First-principles data

Hf2Ta2C3 in R3m by AM05 (remark: doubtful: the average over energy may be far from the value at the Fermi level itself, and can even change the other way) → density of states within about 0.4 eV of the Fermi level 0.429 states/eV per atom